Calculated properties

Crystal & System & Functional & Nearest-neighbour H–Ir spacing (minimum) [Å] & Hydrogen solute charge by Bader partitioning [e] & Expansion normal to the boundary relative to the clean boundary [Å] \\
\hline
H at the (221)[1$\bar{1}$0] Σ9 STGB of fcc Ir & at interstitial sites, 4.51 atoms nm⁻² of solute & r2SCAN & 1.73 & -0.06 & 0.10 \\